First-principles data

Task: estimate the r2SCAN+rVV10 result for amorphous Hf0.58Si0.25Nb0.17O2.085 (remark: a learned potential made the glass; this method failed its lab check; its conductivities tend to be low).
Answer: vibrational thermal conductivity at 600 K in the Allen–Feldman model 0.821 W/m·K

Task: estimate the r2SCAN+rVV10 result for amorphous Sn0.64Zn0.36O1.64 (remark: a learned potential made the glass; this method failed its lab check; its conductivities tend to be low).
Answer: vibrational thermal conductivity at 600 K in the Allen–Feldman model 0.924 W/m·K

Q: What does r2SCAN+rVV10 give for amorphous Nb57La43 oxide (remark: a learned potential made the glass; this method failed its lab check; its conductivities tend to be low)?
A: The vibrational thermal conductivity at 100 K in the Allen–Feldman model is 0.374 W/m·K, the vibrational thermal conductivity at 150 K in the Allen–Feldman model is 0.494 W/m·K, the vibrational thermal conductivity at 200 K in the Allen–Feldman model is 0.578 W/m·K, the vibrational thermal conductivity at 250 K in the Allen–Feldman model is 0.638 W/m·K, the vibrational thermal conductivity at 400 K in the Allen–Feldman model is 0.737 W/m·K and the vibrational thermal conductivity at 500 K in the Allen–Feldman model is 0.768 W/m·K.

Task: estimate the r2SCAN+rVV10 result for amorphous Si–N–H (68 at.% Si, 12 at.% N and 20 at.% H, 2.412 g/cm3) (remark: a learned potential made the glass; this method failed its lab check; its conductivities tend to be low).
Answer: vibrational thermal conductivity at 600 K in the Allen–Feldman model 0.741 W/m·K

Task: estimate the r2SCAN+rVV10 result for amorphous Ge33Se28Te39 (remark: a learned potential made the glass; this method failed its lab check; its conductivities tend to be low).
Answer: vibrational thermal conductivity at 100 K in the Allen–Feldman model 0.128 W/m·K, vibrational thermal conductivity at 150 K in the Allen–Feldman model 0.134 W/m·K, vibrational thermal conductivity at 200 K in the Allen–Feldman model 0.136 W/m·K, vibrational thermal conductivity at 250 K in the Allen–Feldman model 0.137 W/m·K, vibrational thermal conductivity at 400 K in the Allen–Feldman model 0.139 W/m·K and vibrational thermal conductivity at 500 K in the Allen–Feldman model 0.139 W/m·K

Q: What does r2SCAN+rVV10 give for amorphous Hf0.82Sc0.18O1.91 (remark: a learned potential made the glass; this method failed its lab check; its conductivities tend to be low)?
A: The vibrational thermal conductivity at 100 K in the Allen–Feldman model is 0.409 W/m·K, the vibrational thermal conductivity at 150 K in the Allen–Feldman model is 0.568 W/m·K, the vibrational thermal conductivity at 200 K in the Allen–Feldman model is 0.689 W/m·K, the vibrational thermal conductivity at 250 K in the Allen–Feldman model is 0.777 W/m·K, the vibrational thermal conductivity at 400 K in the Allen–Feldman model is 0.919 W/m·K and the vibrational thermal conductivity at 500 K in the Allen–Feldman model is 0.963 W/m·K.

Q: What does r2SCAN+rVV10 give for amorphous Hf0.56La0.27Si0.17OxNy (N/(N+O) = 0.34) (remark: a learned potential made the glass; this method failed its lab check; its conductivities tend to be low)?
A: The vibrational thermal conductivity at 100 K in the Allen–Feldman model is 0.369 W/m·K, the vibrational thermal conductivity at 150 K in the Allen–Feldman model is 0.494 W/m·K, the vibrational thermal conductivity at 200 K in the Allen–Feldman model is 0.588 W/m·K, the vibrational thermal conductivity at 250 K in the Allen–Feldman model is 0.656 W/m·K, the vibrational thermal conductivity at 400 K in the Allen–Feldman model is 0.766 W/m·K and the vibrational thermal conductivity at 500 K in the Allen–Feldman model is 0.801 W/m·K.

Task: estimate the r2SCAN+rVV10 result for amorphous Al0.58Hf0.42O1.71 (remark: a learned potential made the glass; this method failed its lab check; its conductivities tend to be low).
Answer: vibrational thermal conductivity at 100 K in the Allen–Feldman model 0.380 W/m·K, vibrational thermal conductivity at 150 K in the Allen–Feldman model 0.577 W/m·K, vibrational thermal conductivity at 200 K in the Allen–Feldman model 0.738 W/m·K, vibrational thermal conductivity at 250 K in the Allen–Feldman model 0.861 W/m·K, vibrational thermal conductivity at 400 K in the Allen–Feldman model 1.07 W/m·K and vibrational thermal conductivity at 500 K in the Allen–Feldman model 1.14 W/m·K